Simulation summary

| Crystal | Symmetry | Case | Functional | Remark | Result |
|---|---|---|---|---|---|
| vacuum-separated Hf0.5Zr0.5O2 (101) slab containing 8 cation layers and constructed from the monoclinic structure (space group P21/c) | - | Hf and Zr on alternating planes, each surface covered with 2 H2O per 41 Å² cell | one-shot HSE06 on r²SCAN+rVV10 orbitals and geometries | this method missed its lab check; sensitive to the arrangement of H; the k-mesh can miss a band edge | bulk-referenced ionization potential (average of the two surfaces) 7.84 eV |
| 3.12 cat.% Mg-doped tetragonal HfO2 (P42/nmc) with 1.56% compensating plus 3.12% uncompensated vacancies on the O sites | - | zero stress, one Hf31MgO61 special quasirandom structure (SQS) | DFT-PBEsol | the same calculation in r2SCAN+rVV10 missed its lab check; the tetragonal cell is distorted, and is tetragonal only on average; the cell is held, and may deform if free; linear only in small fields; functionals disagree widely; the atoms moved further after the cell was relaxed, which leaves some stress | εr^S (static, mean) 33.7; smallest principal static relative permittivity, strain-clamped 20.2; median principal value of the static relative permittivity tensor, constant strain 33.1; maximum principal value of the clamped static dielectric tensor (constant strain) 47.9 |
| niobium carbide | No. 225 | fluorine in an interstitial position (F_i), F pushes one C aside and takes its lattice position, F2 atmosphere at 1 bar, barring compound formation | PBEsol on rescaled r²SCAN geometries | not checked against measurements; the defect's cell may have distorted, which slightly raises its energy | base-10 logarithm of the solid solubility of fluorine at 100 °C in atoms per matrix atom -24.9; base-10 logarithm of the solid solubility of fluorine at 400 °C in atoms per matrix atom -15.1; base-10 logarithm of the solid solubility of fluorine at 800 °C in atoms per matrix atom -10.5 |
| atomic Cl adsorbed on Si-terminated tetragonal MoSi2(112) precovered with 3.6 (Cp) per nm² | - | 1.65 nm² surface supercell | optB88-vdW//rev-vdW-DF2 | the same calculation in rev-vdW-DF2 missed its lab check on clean surfaces; the search may have missed a lower arrangement of the layer | E_ads (negative if bound) -3.45 eV |
| sapphire (alumina) | - | chlorine–fluorine defect pair (Cl_O–F_O), charge -1, spin 1/2, about C1 symmetry, nucleus: Al with 1 F at 1.80 Å, 2 O at 1.87 to 1.94 Å and 1 Cl at 2.43 Å, part of the defect and with the most spin | hybrid DFT (HSE06) | this charge is never the stable one; the isotropic part lacks core polarization | smallest-magnitude principal value of the ²⁷Al hyperfine tensor -38.2 MHz; aluminum-27 A-tensor principal value ranked second by magnitude -42.2 MHz; largest-magnitude principal component of A(²⁷Al) 95.4 MHz |
| amorphous indium-gallium oxide (1:5 In:Ga) | - | O atom (neighbours Ga at 1.82 Å (which has 4 O), Ga at 1.85 Å (4 O), Ga at 1.91 Å (4 O); 2.44 Å from the defect) at an O vacancy (charge +2; the missing O was bonded to 3 Ga; nearest metals Ga at 2.1 Å, Ga at 2.4 Å, Ga at 3.0 Å, Ga at 3.1 Å and Ga at 3.6 Å) | LAK on r²SCAN geometries | such values missed their lab check; a learned potential made the glass; includes a lasting rearrangement of the glass | oxygen-17 quadrupolar coupling C_Q 5.46 MHz; asymmetry parameter η of the electric field gradient tensor 0.17 |
| interstitial O near the interface of Al2O3 on GaN(0001) | - | 2.2 Å into the GaN from interface 1, the Ga face, (0001), of GaN against Al2O3, bonded to 4 Ga at charge +2, bonded to 3 Ga at charge -2 | DFT (r2SCAN) | one site in one model; shallow levels aren't counted; includes a wider rearrangement of the stack; the defect moves or rebonds away from this site; its depth differs with its charge | stable charge state at the VBM of GaN 2 e; most stable defect charge when the Fermi energy is at the bottom of the GaN conduction band -2 e |
| an O vacancy near the interface of HfO2/SiO2 on Si(001) | - | 4.6 Å into the amorphous HfO2 from interface 3, the second interface of SiO2 with HfO2, at a site bonded to 3 Hf | hybrid DFT (HSE06) | one site in one model | net spin polarization N↑ − N↓ in charge state +2 0.00 μB; smallest Hf-Hf interatomic distance across the vacant site (charge state +2) 4.03 Å |
| CHC(C)CHCHC adsorbed on the Al-terminated Ni2Al3(10-11) surface | - | - | rev-vdW-DF2 | - | minimum bond length from adsorbed-species carbon to surface aluminum 1.96 Å; d_max(C-C) within the adsorbate 1.50 Å; length of the C–H bond in the adsorbed state 1.10 Å |
| formation of the PH3⁺/SnF4⁻ ion pair in electron collisions with free SnF4(PH3) molecules | - | - | CCSD(T)//ωB97X-D3(BJ) | not checked against measurements | minimum energy thermochemically required for the reaction at 0 K 7.99 eV |
| adsorbed I atom on Co/Si-terminated CoSi(100) in the presence of preadsorbed Si (13.7 atoms nm⁻²) | - | 1.17 nm² surface supercell | rev-vdW-DF2 | - | net QTAIM charge on the adsorbate -0.46 e; work function shift upon adsorption 0.31 eV; highest harmonic vibrational frequency of the adsorbate 137 cm^-1 |
| transformation of Si(CH3)2(OSiH3)(CH2CH3) plus HF into SiF(CH3)2(CH2CH3) plus SiH3(OH) under aqueous conditions | - | undissociated solutes at 1 mol L⁻¹ in pure water, no explicit solvent molecules | DLPNO-CCSD(T)/CBS//B3LYP-D4 plus ωB97M-V/SMD solvation | checked against only a few measurements; the continuum hydrates HF too weakly | free-energy change ΔG from reactants to products at 25 °C -32.9 kJ mol⁻¹ |